Simulation summary

[a collision-limit estimate on ωB97M-V//PBE0-D3(BJ)] gas-phase reaction Cu(acac)(C2H4) → Cu(acac) + C2H4, acac: acetylacetonato (remark: not checked against measurements): log10 of an upper bound on the high-pressure rate constant in s⁻¹ (200 °C) = 2.3, log10 of an upper bound on the high-pressure rate constant in s⁻¹ (300 °C) = 5.1, log10 of an upper bound on the high-pressure rate constant in s⁻¹ (400 °C) = 7.0
[ωB97X-D3(BJ)] gas-phase abstraction Ni(dmap)2 + OH → Ni(CH3N(CH3)CH2C(CH3)O)(dmap) + H2O, dmap: 1-dimethylamino-2-propoxide: reaction entropy at 298 K and 1 bar = 51.7 J/(mol K), zero-point contribution to the reaction enthalpy = -8.1 kJ/mol
[PBE0-D3(BJ)] gas-phase reaction ZnMe2(NH2Me) → ZnMe2 + MeNH2 (remark: not checked against measurements): bond dissociation enthalpy at 298 K = 32.9 kJ/mol, reaction entropy at 298 K and 1 bar = 130 J/(mol K)
[CCSD(T)//ωB97X-D3(BJ)] gas-phase dissociative ionization e⁻ + ZnH(SiMe3) → ZnH + SiMe3⁺ + 2 e⁻ (remark: not checked against measurements): thermochemical threshold energy at 0 K = 9.27 eV
[DFT-r2SCAN] amorphous In-Ga-Zn-O (In:Ga:Zn = 10:1:1), O atom (bonded to 4 In; 3.53 Å from the defect) at an O vacancy (charge 0; the missing O was bonded to 3 In; nearest metals In at 1.7 Å, In at 2.1 Å, In at 2.1 Å, In at 3.1 Å and In at 3.6 Å) (remark: such values missed their lab check; a learned potential made the glass): quadrupole coupling C_Q of ¹⁷O = 2.85 MHz, field-gradient asymmetry η = 0.35
[harmonic transition-state theory on rev-vdW-DF2] decomposition of adsorbed CH2CCH2 to adsorbed CH2CCH and adsorbed H on the nitrogen-terminated (10-11) face of ε-TaN (remark: this method missed its lab check on barriers): log10 of the forward rate constant in s⁻¹ (200 °C) = 9.3, log10 of the forward rate constant in s⁻¹ (300 °C) = 10.0, log10 of the forward rate constant in s⁻¹ (400 °C) = 10.5, log10 of the backward rate constant in s⁻¹ (300 °C, per site at unit coverages) = 2.5, log10 of the reaction probability per collision from the gas (300 °C) = 0.0
[r²SCAN-D4//PBE0-D3(BJ)] gas-phase reaction TaCl4(StBu) → TaCl4 + StBu (remark: not checked against measurements): bond dissociation enthalpy at 298 K = 264.5 kJ/mol
[PBE0-D3(BJ)//ωB97X-D3(BJ)] the gas-phase oxidative addition Rh(acac) + H2 → RhH2(acac), acac: acetylacetonate (remark: the same calculation in ωB97M-V missed its lab check on activation energies; a ground state's spin is unsure): transition-state enthalpy at 298 K (relative to the separated reactants, triplet path, step 2 of 2) = -37.4 kJ/mol
[PBEsol with a finer k-mesh on r²SCAN+rVV10 geometries] a shorted capacitor of tetragonal (P4mm) BaTiO3 (001) between Pt(001) electrodes, 13 cation planes thick, ending in BaO, fcc Pt strained to fit the film, abrupt single-domain model (remark: the same calculation in HSE06 missed its lab check): electron barrier (interface that the polarization points away from) = 0.47 eV, electron barrier (interface that the polarization points toward) = 0.88 eV, hole barrier (interface that the polarization points away from) = 1.37 eV, hole barrier (interface that the polarization points toward) = 0.96 eV
[ωB97M-V/C-PCM//B3LYP-D4 with no outer waters] conversion of [MoO4]²⁻ and C6H6O2 to [MoO3(C6H4O2)]²⁻ and H2O in the aqueous phase, ligand, in any protonation state: catecholate (remark: not checked against measurements, and ωB97M-V/SMD's mean absolute error on binding constants is 8.1 log units): log10 of the equilibrium constant at 25 °C = 4.0
[r²SCAN+rVV10] layered hexagonal phase of GaN with an erbium cation fraction of 16.7%, constrained to stay flat, stress-free, one quasi-random Ga40Er8N48 cell (remark: not checked against measurements): lattice constant a = 3.414 Å, lattice constant c = 4.723 Å
[DFT-r2SCAN] amorphous In-Zn oxide (In:Zn = 1:1), O atom (bonded to 3 In and 1 Zn; to 4 In without the defect; 1.55 Å from the defect) at an O vacancy (charge +2; the missing O was bonded to 3 In and 1 Zn; nearest metals Zn at 2.1 Å, In at 2.2 Å, In at 2.5 Å, In at 2.7 Å and Zn at 3.4 Å) (remark: such values missed their lab check; a learned potential made the glass): quadrupole coupling C_Q of ¹⁷O = -2.22 MHz, field-gradient asymmetry η = 0.74
[DFT-HSE06] F adatom on free-standing monolayer h-BN (remark: such sites, shapes and spins missed their lab check): net spin moment (charge +1) = 2 μB, distance from the F atom to its nearest neighbour, B (charge +1) = 1.40 Å, Bader charge of the F atom (charge +1) = -0.84 e, net spin moment (charge 0) = 1 μB, distance from the F atom to its nearest neighbour, B (charge 0) = 1.43 Å, Bader charge of the F atom (charge 0) = -0.83 e
[harmonic transition-state theory on RPBE//rev-vdW-DF2] the reaction TiHBr3* + H* → TiBr3* + H2* on Al-terminated γ-TiAl(110) (remark: the saddle is only one stage's, and another may be higher; a lower path, on which other bonds change too, may exist; DFT didn't follow the whole path): log10 of the forward rate constant in s⁻¹ (200 °C, per site at unit coverages) = -0.9, log10 of the forward rate constant in s⁻¹ (300 °C, per site at unit coverages) = 1.6, log10 of the forward rate constant in s⁻¹ (400 °C, per site at unit coverages) = 3.4
[r²SCAN ΔSCF] alpha-quartz SiO2 (P3_221), complex formed by a substitutional Mg impurity at the Si site and a substitutional As impurity at the Si site, charge -1, atom: O with 1 As at 1.62 Å and 1 Mg at 1.99 Å, 1.6 Å from the defect (remark: such values missed their lab check): core-level O 1s binding-energy shift (relative to the perfect crystal) = -1.36 eV, initial-state part of the O 1s shift (relative to the perfect crystal) = -0.67 eV, final-state (screening) part of the O 1s shift (relative to the perfect crystal) = -0.69 eV
[optB88-vdW//rev-vdW-DF2] the reaction EtCpH* → (EtCp)* + H* on Ru(10-11), EtCpH: 1-ethylcyclopentadiene (remark: the same calculation in rev-vdW-DF2 missed its lab check): activation barrier from the adsorbed reactant = 0.19 eV, energy of the transition state relative to the gas-phase reactant = -2.46 eV
[rev-vdW-DF2] adsorbed CH3CCC(CH3)O on Co/Si-terminated CoSi2(110) (remark: this method missed its lab check): adsorption energy (negative if bound) = -3.11 eV, formation energy (against CH4(g), H2O(g) and H2(g)) = 4.35 eV
[DD-r²SCAN] monoclinic HfO2 (P21/c), interstitial Co, net spin 1 μB at charge 0 and 0 μB at charge -1 (remark: such barriers missed their lab check, and real ones can be far lower): classical capture barrier from the configuration-coordinate curves (electron capture at charge 0) = 0.01 eV, Marcus capture barrier (electron capture at charge 0) = 0.01 eV
[DFT-HSE06] polar orthorhombic (Pca21) Hf0.5Zr0.5O2 with Ga on 12.5% of the cation sites and Ta on 12.5% of the cation sites, stress-free, one quasi-random Hf12Zr12Ga4Ta4O64 cell (remark: not checked against measurements; the polar phase is strongly distorted): mean optical permittivity = 4.50
[transition-state theory on rev-vdW-DF2//r²SCAN+rVV10] H-covered In0.25Ga0.75N(0001)-2×2 with N adatoms, reaction Mg(C5H5)2(g) + H* → MgC5H5* + C5H6(g) (exchange with a surface group; the molecule's C atom bonds to the surface group's H atom, and the rest of the molecule stays on the surface) at a surface N adatom, 1.11 nm² cell (remark: not checked against measurements; one random arrangement of the alloy; the products lie above the transition state): log10 of the rate constant of crossing the barrier in s⁻¹ (from the adsorbed state, 700 °C) = 4.6, log10 of the rate constant of crossing the barrier in s⁻¹ (from the adsorbed state, 900 °C) = 6.0, log10 of the rate constant of crossing the barrier in s⁻¹ (from the adsorbed state, 1100 °C) = 7.1
[r²SCAN+rVV10] polar Pca2₁ HfO2 containing Co on 6.25% of cation sites together with compensating O-site vacancies on 3.12% of O sites, stress-free, one quasi-random Hf30Co2O62 cell, single domain, axis 1 the long one and 3 along the polarization as counted from fluorite (remark: not checked against measurements): elastic constant C11 = 367 GPa, elastic constant C22 = 382 GPa, elastic constant C33 = 392 GPa, elastic constant C23 = 129 GPa, elastic constant C13 = 114 GPa, elastic constant C12 = 141 GPa
[optB88-vdW//rev-vdW-DF2] the reaction chain-C6* → CCCC* + C2* on Al/Rh-terminated RhAl(110), chain-C6: a chain of bare carbon atoms (remark: the same calculation in rev-vdW-DF2 missed its lab check): activation barrier from the adsorbed reactant = 1.87 eV
[r²SCAN+rVV10//rev-vdW-DF2] adlayer of acac on Ni/Si-terminated NiSi(010) (axes b < a < c), 1.73 nm² cell, acac: acetylacetonate (remark: not checked against measurements): mean formation energy per adsorbate (0.6 per nm², against CH4(g), H2O(g) and H2(g)) = 2.74 eV, mean formation energy per adsorbate (1.2 per nm², against CH4(g), H2O(g) and H2(g)) = 2.75 eV, mean formation energy per adsorbate (1.7 per nm², against CH4(g), H2O(g) and H2(g)) = 2.87 eV, mean formation energy per adsorbate (2.3 per nm², against CH4(g), H2O(g) and H2(g)) = 2.98 eV, mean formation energy per adsorbate (2.9 per nm², against CH4(g), H2O(g) and H2(g)) = 3.50 eV, mean formation energy per adsorbate (3.5 per nm², against CH4(g), H2O(g) and H2(g)) = 3.89 eV
[PBEsol on r²SCAN geometries] AlN (P63mc), Be on Al's site at the I1 stacking fault on (0001), charge -1 (remark: not checked against measurements): segregation energy (on the site nearest the fault plane, negative if bound, from the side of the polar fault on which the guest's energy is lower) = 0.271 eV, segregation energy (on the lowest site near the fault, negative if bound, from the side of the polar fault on which the guest's energy is lower) = 0.009 eV